First-principles data

Ca2CoGa3 [Fmmm] by PBE → cell volume per atom 21 A^3/atom
trigonal ScInAl2N4 [P3m1, No. 156], -2.25% equibiaxial strain in (11-20) by rSCAN → cell volume per atom 12 A^3/atom